DFT results

compound; space group; system; theory; result
tetragonal YOCl; P4/nmm; -; hybrid DFT (HSE06); "theoretical least direct gap 6.42 eV; theoretical band gap with spin-orbit coupling 6.37 eV"
Fe5O8 (iron oxide); P21/c, monoclinic; -; r2SCAN+U; density 5.15 g/cm³
PaAlC2; P3m1; (11-20) surface; DFT (r2SCAN); surface energy 1.53 J/m2
AlNbO3 (aluminum niobium oxide); P-6m2, hexagonal; interstitial H atom (H_i); the study of a defect (r2SCAN, against HSE06's band edges); defect's formation energy in mid-gap, under the growth that favours it 2.32 eV